Computed values

amorphous InGaZnO<sub>4</sub> generated with a cooling rate of 270 K/ps, Ga atom (bonded to 4 O; 3.42 Å from the defect) at an O vacancy holding one H (charge +1; as H on metal; the missing O was bonded to 2 In and 1 Ga; nearest metals Ga at 1.5 Å, In at 2.2 Å, In at 2.7 Å, Ga at 3.5 Å and Ga at 3.6 Å) by HSE06 on r2SCAN geometries (remark: such values missed their lab check; a learned potential made the glass) -> quadrupole coupling C_Q of ⁷¹Ga 11.8 MHz
amorphous In-Ga-O with In:Ga = 1:2, Ga atom (bonded to 4 O; 3.41 Å from the defect) at interstitial H (charge -1; as a hydroxyl; nearest metals Ga at 2.3 Å, Ga at 2.5 Å, In at 2.7 Å, Ga at 2.9 Å and In at 3.1 Å) by LAK on r2SCAN geometries (remark: such values missed their lab check; a learned potential made the glass; metals trap two of the electrons, and in HSE06 such forms are almost never as stable as charge +1) -> quadrupole coupling C_Q of ⁷¹Ga 13.7 MHz
amorphous In-Ga-O with In:Ga = 1:5, Ga atom (bonded to 4 O; 3.66 Å from the defect) at interstitial H (charge -1; as H on metal; nearest metals Ga at 1.5 Å, Ga at 2.5 Å, In at 2.5 Å, Ga at 3.0 Å and Ga at 3.2 Å) by LAK on r2SCAN geometries (remark: such values missed their lab check; a learned potential made the glass; usually not the lowest form at this charge; includes a lasting rearrangement of the glass) -> quadrupole coupling C_Q of ⁷¹Ga -19.3 MHz
amorphous indium gallium zinc oxide with an atomic ratio of In:Ga:Zn = 1:2:1, Ga atom (bonded to 5 O; 3.72 Å from the defect) at interstitial H (charge -1; as a hydroxyl; nearest metals Ga at 2.4 Å, In at 2.5 Å, Ga at 3.0 Å, In at 3.3 Å and Ga at 3.3 Å) by DFT-r2SCAN (remark: such values missed their lab check; a learned potential made the glass; metals trap two of the electrons, and in HSE06 such forms are almost never as stable as charge +1; includes a lasting rearrangement of the glass) -> quadrupole coupling C_Q of ⁷¹Ga -21.6 MHz, field-gradient asymmetry η 0.62